First-principles data

With r2SCAN+rVV10, we obtain for As4 Cl3 I1 Te4 (R3m) a calculated VBM–CBM gap of 1.24 eV. Calculations on Al1 Au1 O6 W1 (C2/m) with r2SCAN+rVV10 yield a heat of formation of -2.00 eV per atom. With r2SCAN meta-GGA, we obtain for LaCmAu2 (P2_1/m) a heat of formation of -0.84 eV per atom. With r2SCAN+rVV10, we obtain for Co1 Te5 Ti2 (P-3m1) a largest atomic magnetic moment of 1.93 μB, a μ_0M_s of 0.01 T, a magnitude of the spin polarisation P at the Fermi energy of 16 % and an energetic preference for ferromagnetism over the lowest-lying alternative ordering of -24 meV per magnetic atom. With r2SCAN meta-GGA, we obtain for the (532) surface of Ta4H3 (I-43d) a γ_surf of 2.19 J/m^2. With r2SCAN meta-GGA, we obtain for Al2 Ge1 Mg1 O6 (R-3) a shear modulus of elasticity of 126 GPa and an elastic modulus (E) of 317 GPa. Calculations on Ni1 O6 P2 (C2/c) with r2SCAN+U yield a largest atomic magnetic moment of 1.75 μB, a μ_0M_s of 0.00 T and an energetic preference for ferromagnetism over the lowest-lying alternative ordering of -1 meV per magnetic atom. With r2SCAN meta-GGA, we obtain for Fe8 Mn1 (I4/mmm) a largest atomic magnetic moment of 3.56 μB, a μ_0M_s of 1.84 T, a magnitude of the spin polarisation P at the Fermi energy of 54 % and an energetic preference for ferromagnetism over the lowest-lying alternative ordering of -14 meV per magnetic atom. With r2SCAN meta-GGA, we obtain for Ir3 Si4 (Pnma) a net spin moment of 0.00 μ_B/atom. Calculations on a (001)-oriented surface of Be1 Co2 (I4/mmm) with r2SCAN meta-GGA yield a γ_surf of 2.12 J/m^2. With r2SCAN meta-GGA, we obtain for Ag1 F12 Ga2 Mg2 N1 O1 (Cm) a volume of 14.0 Å³ per atom. With r2SCAN+rVV10, we obtain for O4 Y3 (P2_1/c) a volume of 16.2 Å³ per atom. With r2SCAN+rVV10, we obtain for the (0001) surface of Bi2HgSe4 (R-3m) a γ_surf of 0.16 J/m^2. With r2SCAN+U+rVV10, we obtain for F4 Sn1 V1 (Pc) (remark: the magnetic order is undecided) a largest atomic magnetic moment of 1.82 μB, a μ_0M_s of 0.28 T, a magnitude of the spin polarisation P at the Fermi energy of 45 % and an energetic preference for ferromagnetism over the lowest-lying alternative ordering of 0.0 meV per magnetic atom. Calculations on NaTlFeSc2S5 (P3m1) with r2SCAN meta-GGA yield a volume of 21.2 Å³ per atom. With r2SCAN meta-GGA, we obtain for Ca1 Co2 Mg1 N2 (P-4m2) a volume of 13.5 Å³ per atom. With r2SCAN meta-GGA, we obtain for Cu3 Fe3 Ni2 (P2/m) a bulk modulus of 177 GPa. Calculations on Mo2 S5 (C2/c) with r2SCAN+rVV10 yield a heat of formation of -0.48 eV per atom. Calculations on Ge3 Se4 (P-3) with r2SCAN+rVV10 yield a net spin moment of 0.00 μ_B/atom. With G₀W₀@r2SCAN, before the exciton, we obtain for Ga1 Se1 (Pbca) a calculated QP gap Eg (G₀W₀, no e–h interaction) of 2.32 eV. With r2SCAN meta-GGA, we obtain for Ge1 N3 P1 Sr1 (Cmc2_1) a volume of 15.1 Å³ per atom. Measurements on SrO (NaCl type, Fm-3m) find a formation enthalpy of -3.068 eV/atom (298 K). With r2SCANh, we obtain for B2 SrO a heat of formation of -2.59 eV per atom. With r2SCAN meta-GGA, we obtain for Fe12 O19 Sr1 (P6_3/mmc) a r²SCAN-calculated μ_0M_s of 0.67 T, a μ0H_a (r2SCAN, self-consistent) of 1.5 T, a theoretical limit of the maximum energy product (self-consistent r2SCAN) of 90 kJ/m³ and a κ (magnetic hardness, r2SCAN, self-consistent) of 1.04. With r2SCAN meta-GGA, we obtain for AgTiNS (Pmn21) a theoretical density of 5.56 g/cc and a crystal binding energy relative to isolated atoms of 4.88 eV per atom.